Simulation summary

crystal	symmetry	method	volume [Å^3/atom]
SnS2	Fdd2	GGA-PBEsol	27.5